DFT results

When HgZnSe$_2$ in P3m1, No. 156 is calculated with Stillinger-Weber (force field), the lowest q = 0 optical phonon frequency ν$_{opt}$ (minus sign if imaginary) is 56.37 cm⁻¹.

When a 2D sheet of Ge$_2$P$_2$Te (-2.4% in-plane biaxial strain) is calculated with MACE-MPA-0 (machine-learned potential), the strain energy per atom is 16.09 meV/atom and the mean normal membrane stress (tension positive) is -4.858 N/m.

When GaAlO3 in R32 (-1.2% biaxial strain in the (10-10) plane) is calculated with r2SCAN meta-GGA, the atomic volume is 9 Å^3/atom.

We ran GGA-PBE on Li$_2$H$_2$SbCl in Pm, No. 6 and found that its atomic volume is 19 Å^3/atom.

We ran r2SCAN meta-GGA on Hf$_3$TiO$_8$ in I$\bar{4}$2m, No. 121 (uniaxial [110] strain of -2.4%) and found that its computed bandgap energy is 3.8 eV.

We ran GGA-PBE on PbSi in P3m1 and found that its atomic volume is 27 Å^3/atom.

We ran GGA-PBEsol on Ga$_2$TeSe in R$\bar{3}$m, No. 166 (-2% (11$\bar{2}$0) biaxial strain) and found that its strain energy per atom is 6.273 meV/atom and its average of the two in-plane principal stresses (tension taken as positive) is -2.160 GPa.

When CSi3 in P-4m2 (+4.5% shear strain between [100] and [001]) is calculated with r2SCAN meta-GGA, the total density of states (TDOS) at E$_F$ is 0.077 states/eV per atom.